Simulation summary

PbZrO3 [R-3c] (+4.5% shear strain between [1-100] and [0001]) was studied in HSE06, where its calculated VBM–CBM gap equals 3.44 eV.